First-principles data

gaseous InCl3(OMe2), name: trichloro(dimethyl ether)indium by binary-encounter-Bethe (BEB) theory on G0W0 levels//ωB97X-D3(BJ) (remark: not checked against measurements) => electron energy at the peak of the ionisation cross section 75 eV
clean (0001) surface of ruthenium, band of the Si-C stretch of CH3 bonded to Si (one mode per cell) at the reacting site before the step SiMe3* → SiMe2* + Me* (earlier: SiMe3(NMe2) dissociates at its bond to NMe2), A_cell = 1.0 nm² by DFT-PBEsol => average length of the bonds undergoing the stretching vibration 1.896 angstrom
hexagonal 2H-MoSe2 (P63/mmc) with Mo sites 4.17% occupied by Ti (6.7×10²⁰ dopants/cm³), layered bulk crystal, periodically repeated neutral dopants, lattice parameters fixed at the undoped r2SCAN+rVV10 values by r2SCAN on r2SCAN+rVV10 geometries (remark: the same calculation in HSE06 missed its lab check) => SOC-induced change in optical effective mass (undoped host, rigid bands, same hole concentration) 1 %
O dangling bond (backed by one Ge) with added H near the interface of GeO2 on Ge(001), 5.0 Å deep in a-GeO2, measured from interface 2 by hybrid DFT (HSE06) (remark: one site in one model; a lower structure may be missing; not checked against measurements) => H binding energy, E_F at the top of the Ge valence band, reference interstitial H 5.0 Å into amorphous GeO2, positive when bound 2.95 eV, E_bind(H) referenced to H interstitial 5.0 Å deep in a-GeO2, E_F = (E_V + E_C)/2 of Ge, positive for binding 2.95 eV, E_bind(H) referenced to H interstitial 5.0 Å deep in a-GeO2, E_F = E_C of Ge, positive for binding 2.57 eV